According to DFT (r2SCAN), the (010) ScVO4 surface (P2/c) (t_film = 10.4 Å) has a valence band maximum below the vacuum level of 7.94 eV.